According to r2SCAN, Zr4N5 in I4/m has a shear modulus G of 129 GPa and a tensile modulus of 321 GPa.
At the r2SCAN level, Ag11V12O36 in Cm shows a shear modulus G of 15 GPa and a tensile modulus of 43 GPa.